First-principles data

Crystal, Symmetry, Case, Functional, Remark, Result
PtPd2Al, P4/mmm, on the lattice of PtPd2In, PET-MAD-S 1.6 (machine-learned potential), -, lowest q = 0 optical phonon frequency ν_opt (minus sign if imaginary) 84.63 cm-1
elpasolite Rb2NaInF6, -, -, HSE06, -, computed smallest direct gap 7.705 eV
BaAgAuTe2, Cmme, -, r2SCAN+SOC, -, hole eff. mass (directional harmonic avg.) 0.327 mₑ
Hg2InAlCl4, Cm, -, PBEsol, -, hole eff. mass (directional harmonic avg.) 0.170 mₑ; modulus of rigidity (Hill average) 3.67 GPa; VRH Young's modulus 9.78 GPa; Poisson's ratio (Voigt–Reuss–Hill average) 0.332; longitudinal sound velocity v_l (polycrystalline) 1.754 km s⁻¹
SrScRu2Ge2, P4mm, -, PET-OMAD-S (machine-learned potential), -, formation energy per atom -0.56 eV/atom
CdZn3S4, Amm2, "(001) in-plane biaxial strain of +1.6%, no out-of-plane cell relaxation", r2SCAN, -, E(ε) − E(0) 5.067 meV atom⁻¹; average of the two in-plane principal stresses (tension taken as positive) 2.337 GPa
NbRhCo4, F-43m, -, r2SCAN, -, density of states N(E) averaged over approximately E_F ± 0.4 eV 0.996 states/eV per atom; spin polarization near the Fermi level -59.54 %; maximum zone-centre phonon frequency ω_max of the modelled cell 347.5 cm-1; maximum local spin moment 1.908 Bohr magnetons
MgMoO4, I41/amd, -, r2SCAN+rVV10, -, electron band mass 1.56 mₑ
IrAl5, I4/mcm, -, PBEsol, -, resistivity ρ at 300 K 42.1 μΩ-cm
Nb3Ru4Ag, I4/mmm, -, HISS, -, computed electronic band gap 0.00 eV
MgGeN2O8, C2/m, -, PBEsol, doubtful, hole eff. mass (directional harmonic avg.) 1.998 mₑ
Ag2HfBr4Cl2, C2/m, -, r2SCAN+rVV10, doubtful, electron band mass 0.91 mₑ